- CoNi4Al5 (P3m1, No. 156), 2 GPa: r2SCAN meta-GGA volume 12.4 Å3/atom
- CsPbBr3 (cesium lead bromide) (P4/mbm, No. 127), biaxial ε_∥ = -1.2%, (001) plane: DD-RSH-CAM calculated direct band gap 3.131 eV
- FeCu7 (I4/mmm, No. 139), lattice fixed to that of FePd7: HSE06 hybrid DFT magnetization M 0.45 μ_B/atom
- ScHOSe (P21/m, No. 11): WC CBM effective mass 1.17 m0
- MoCu3 (Fm-3m, No. 225): vdW-DF2 DOS within ~0.2 eV of E_F 0.808 states/eV per atom, average electron speed at the Fermi level 2.531 10⁵ m/s
- Mn2FePtNi2 (P4mm): MACE-MPA-0 (machine-learned potential) (remark: without LO-TO splitting) highest optical phonon frequency at Γ 248 1/cm
- Mg2AlBiO6 (R3, No. 146), under biaxial strain of +1.6% in the (0001) plane, other dimensions fixed: r²SCAN+rVV10 calculated band-gap energy 2.08 eV
- Cs2RbIrO6 (Fm-3m, No. 225): DFT-LDA CBM effective mass 0.91 m0